First-principles data

Formula; Space group; Theory; Bulk modulus K [GPa]
Gd2 O10 Th2 U1; #166; r²SCAN; 183
Ga1 Ir3 Ti2; #12; PBEsol; 250